Simulation summary

1. trisilylamine adsorbed on hydroxylated hexagonal La2O3(0001), with 10.0 OH per nm², 0.83 intact molecules per nm²: r2SCAN+rVV10 (remark: one of several forms of this termination; the surface is metastable, as it has a lower form; a bond of the surface opens) slab deformation energy 1.34 eV, adsorbate contribution to the deformation energy 2.63 eV, interaction energy of the deformed adsorbate and surface -5.25 eV, non-local van der Waals contribution to the adsorption energy -0.50 eV
2. H2O2 on the fully Si–H terminated Si(110) surface, 0.80 intact molecules per nm²: r2SCAN+rVV10 (remark: at best metastable, as a reacted form is lower in r2SCAN+rVV10) slab deformation energy 0.01 eV, adsorbate contribution to the deformation energy 0.01 eV, interaction energy of the deformed adsorbate and surface -0.25 eV, non-local van der Waals contribution to the adsorption energy -0.10 eV, ΔE_ZPE on adsorption 0.03 eV, maximum harmonic frequency of the adsorbate 3678 cm^-1
3. SiH3(NiPr2) on hydroxylated monoclinic HfO2(001) with 7.6 bridging OH per nm², 0.95 intact molecules per nm²: r2SCAN+rVV10 slab deformation energy 0.76 eV, adsorbate contribution to the deformation energy 2.06 eV, interaction energy of the deformed adsorbate and surface -3.87 eV, non-local van der Waals contribution to the adsorption energy -0.63 eV
4. MeOH adsorbed on a free monolayer of MoSe2, coverage 0.66 per nm², intact: r2SCAN+rVV10 slab deformation energy 0.00 eV, adsorbate contribution to the deformation energy 0.00 eV, interaction energy of the deformed adsorbate and surface -0.24 eV, non-local van der Waals contribution to the adsorption energy -0.14 eV, ΔE_ZPE on adsorption 0.02 eV, maximum harmonic frequency of the adsorbate 3805 cm^-1
5. SiHMe3 adsorbed on bare GaAs(110), 0.74 intact molecules per nm²: r2SCAN+rVV10 slab deformation energy 0.07 eV, adsorbate contribution to the deformation energy 0.06 eV, interaction energy of the deformed adsorbate and surface -0.82 eV, non-local van der Waals contribution to the adsorption energy -0.29 eV
6. SF6 adsorbed on hydroxylated bixbyite Y2O3(111), with 3.1 bridging OH per nm², coverage 0.52 per nm², intact: r2SCAN+rVV10 (remark: at best metastable, as a reacted form is lower in r2SCAN+rVV10) slab deformation energy 0.00 eV, adsorbate contribution to the deformation energy 0.01 eV, interaction energy of the deformed adsorbate and surface -0.47 eV, non-local van der Waals contribution to the adsorption energy -0.28 eV
7. NH2 adsorbed on TiN(111), with a full layer of F in the places of the next N, coverage 1.08 per nm², intact: r2SCAN+rVV10 (remark: an idealized termination; a bond of the surface opens) slab deformation energy 2.49 eV, adsorbate contribution to the deformation energy 0.01 eV, interaction energy of the deformed adsorbate and surface -4.58 eV, non-local van der Waals contribution to the adsorption energy -0.19 eV, ΔE_ZPE on adsorption 0.16 eV, maximum harmonic frequency of the adsorbate 3450 cm^-1
8. SiMe3(NMe2) adsorbed on GaN(0001), with three Cl for every four top Ga atoms, coverage 0.95 per nm², intact: r2SCAN+rVV10 (remark: the gap nearly closes, so it's sensitive to the cell and method; the slab has an unscreened polarization field) slab deformation energy 0.00 eV, adsorbate contribution to the deformation energy 0.00 eV, interaction energy of the deformed adsorbate and surface -0.48 eV, non-local van der Waals contribution to the adsorption energy -0.37 eV